Crystal, Symmetry, Theory, Electron mass (in the ab plane) [m_e], Electron mass (along c) [m_e]
SrLaCrO₄, "I4mm, No. 107", r2SCAN+U, 0.64, 1.0